Simulation summary

| compound | symmetry | method | C 2p orbital occupancy per atom | occupied C 2p band center relative to the valence band maximum [eV] | H 1s orbital occupancy per atom | occupied H 1s band center relative to the valence band maximum [eV] | O 2p orbital occupancy per atom | occupied O 2p band center relative to the valence band maximum [eV] |
|---|---|---|---|---|---|---|---|---|
| triclinic C13H16O2 | P-1, no. 2 | r²SCAN+rVV10 | 2.8 | -5.48 | 0.7 | -5.85 | 4.5 | -4.88 |